When tetragonal (P42/nmc) ZrO<sub>2</sub> co-doped with 3.12 at.% Mg and 3.12 at.% Mo (cation basis) (stress-free, one quasi-random Zr30MgMoO64 cell) is calculated with HSE06 on r2SCAN+rVV10 geometries (remark: not checked against measurements), the shift of the highest occupied level from its position in the polar Pca2_1 phase, using anion alignment is -0.18 eV and the CBM relative to the polar Pca21 phase's CBM, anion-aligned is 0.37 eV.
We ran HISS on Au<sub>Mg</sub> in B1 magnesium oxide (net spin 1 μB at charge +2 and 2 μB at charge +1) (remark: the spin is unsure; a lower electronic state was found; such values missed their lab check) and found that its emission FWHM at 0 K for electron capture in charge state +2 is 0.87 eV.
When a Ga atom (bonded to 4 O at 1.81 to 1.90 Å) (the lower in coupling of 2 such) in amorphous 3:1:1 indium-gallium-zinc oxide (defect-free, quenched sample 6) is calculated with r2SCAN with semicore states (remark: such values missed their lab check; a learned potential made the glass), the ⁷¹Ga quadrupole coupling C_Q (eQV_zz/h) is -23.6 MHz.
When an In atom (bonded to 6 O at 2.09 to 2.43 Å) in amorphous ternary oxide containing indium and zinc in a mole ratio of 5 to 1 (defect-free, quenched sample 4) is calculated with LAK on r2SCAN geometries (remark: such values missed their lab check, which had only other elements; a learned potential made the glass), the C_Q (e²qQ/h) of ¹¹⁵In is 102 MHz.
When an O atom (bonded to 3 Ga at 1.86 to 1.91 Å) in amorphous ternary oxide containing gallium and zinc in a mole ratio of 2 to 1 (defect-free, quenched sample 7) is calculated with r2SCAN with semicore states (remark: such values missed their lab check; a learned potential made the glass), the nuclear quadrupole coupling constant C_Q of ¹⁷O is 5.05 MHz.
When the gas-phase dissociative ionization e⁻ + LaCl2(OiPr) → LaCl2⁺ + OiPr + 2 e⁻ is calculated with CCSD(T)//ωB97X-D3(BJ) (remark: not checked against measurements), the 0 K thermochemical limit for the reaction is 11.11 eV.
We ran r2SCAN on HSE06 geometries on the Mg<sub>B</sub>–Mg<sub>B</sub> center in hexagonal boron nitride (at the measured lattice, charge -1, spin 1/2, about C1 symmetry, nucleus: N with 2 B at 1.40 Å and 1 Mg at 1.94 Å, 2.73 Å from the atom with the most spin) (remark: this charge is never the stable one) and found that its ¹⁴N nuclear quadrupole coupling constant is -2.43 MHz and its Voronoi spin population of the atom is 0.060 electrons.
We ran r²SCAN on an O-vacancy–2H complex near the interface of a Si<sub>4</sub>O<sub>5</sub>N<sub>2</sub> overlayer on Si(001) (4.7 Å into the amorphous Si4O5N2 from interface 1) (remark: one site in one model; the defect moves or rebonds away from this site; its rebonding leaves an atom further out short of a bond; its depth differs with its charge; not checked against measurements) and found that its binding energy (positive if bound) relative to 2 separate atoms of interstitial H 4.3 Å into the amorphous Si4O5N2 (Fermi level at the VBM of Si) is 4.47 eV.
When an O atom (bonded to 3 Zn; 3.19 Å from the defect) at an O vacancy with one H 2.2 Å away (charge -1; as H on metal; the missing O was bonded to 4 Zn; the metals nearest to the vacant site are Zn at 1.6 Å, Zn at 1.6 Å, Zn at 1.9 Å, Zn at 2.3 Å and Zn at 3.4 Å) in amorphous ternary oxide containing indium and zinc in a mole ratio of 1 to 5 is calculated with r²SCAN (remark: not checked against measurements; a learned potential made the glass; it may ionize in a larger cell; metals trap two of the electrons, and in HSE06 such forms are almost never as stable as charge +1; without the cell's charged background, about 0.2 eV higher per unit of positive charge; with the core hole its sign may differ), the initial-state oxygen 1s core-electron binding energy minus its mean value in the film without defects is -0.40 eV and the ΔE<sub>B</sub>(O 1s, initial state) with respect to the same site in the defect-free cell is 0.09 eV.
We ran r²SCAN on an O atom (bonded to 1 In and 3 Zn; 3.92 Å from the defect) at interstitial H (charge -1; as a hydroxyl; nearest metals Zn at 2.3 Å, In at 2.4 Å, Zn at 2.5 Å, Zn at 2.6 Å and In at 3.1 Å) in amorphous In-Zn oxide (In:Zn = 1:2) (remark: such values missed their lab check; a learned potential made the glass; it may ionize in a larger cell; metals trap two of the electrons, and in HSE06 such forms are almost never as stable as charge +1; includes a lasting rearrangement of the glass; the sign means little, as η is near 1) and found that its nuclear quadrupole coupling constant C_Q of ¹⁷O is 3.03 MHz and its electric-field-gradient (EFG) asymmetry η is 0.98.
When Zn cluster with 2 atoms on Cu(100) (unreacted with the surface) is calculated with r2SCAN+rVV10 (remark: this method missed its lab check), the energy difference between heaped or upright and flat-lying structures (former minus latter) is 1.34 eV.
We ran harmonic transition-state theory on r2SCAN+rVV10//rev-vdW-DF2 on the reaction Rh(cod)(Cp)* → Rh(Cp)* + cod* on Rh(211) precovered with 1.1 (Cp) per nm² (1.78 nm² cell, cod: 1,5-cyclooctadiene) (remark: the same calculation in rev-vdW-DF2 missed its lab check on clean surfaces' barriers; an adsorbate's ring lies on the surface, and has nearly left its metal; DFT didn't follow the whole path; the slab's lower magnetic state isn't used; may be too fast, as any rise to the separated fragments isn't counted) and found that its log10(k<sub>f</sub>/s⁻¹) at 200 °C is 6.7, its log10(k<sub>f</sub>/s⁻¹) at 300 °C is 8.0 and its log10(k<sub>f</sub>/s⁻¹) at 400 °C is 8.9.
When the removal of one surface atom as GeH4(g) on Ge(111):H (one H atop each top-layer Ge atom) at an added H coverage of 6.4 per nm² (1.25 nm² cell) is calculated with r2SCAN+rVV10 (remark: not checked against measurements; a rebuilt layer, which a real surface needn't reach; an upper bound), the energy of removal at the most favourable site found, using surface ligands where any are needed is 0.84 eV.
When the cleavage of one Br atom from adsorbed SiH<sub>2</sub>Br<sub>2</sub> to form SiH<sub>2</sub>Br* and Br* on the Sc/Si termination of ScSi(010) (axes chosen so that c < a < b) is calculated with harmonic transition-state theory on rev-vdW-DF2 (remark: this method missed its lab check on barriers; a bond is so stretched that an adsorbate may be little more than its pieces; it probably has a faster way to split; no saddle was found on the path), the log10 of the reverse rate coefficient in s⁻¹ per surface site at 300 °C, for unit coverages of the reacting species is 6.6.
We ran ωB97M-V/C-PCM//B3LYP-D4 on OH⁻-induced splitting of the Ge–N bond in the oxidized germanium nitride surface model GeF<sub>3</sub>-NHGe(OH)<sub>3</sub> under aqueous conditions (3 further explicit waters, etchant at 1 mol/L, associative path) (remark: this method missed its lab check; the change with temperature is unreliable) and found that its lg(k/s⁻¹) per bond from Eyring theory at 80 °C and c(etchant) = 1 mol/L is 6.2.
We ran TASK on r2SCAN geometries on BAs (F-43m) with 3.12% of the B atoms replaced by Mg (1.1×10²¹ cm⁻³) (periodic array of neutral dopants, at the undoped r2SCAN lattice, no spin-orbit coupling) (remark: not checked against measurements) and found that its E<sub>VBM</sub> − E<sub>F</sub> of the pure host at equal hole concentration with a homogeneous compensating background charge is 0.440 eV.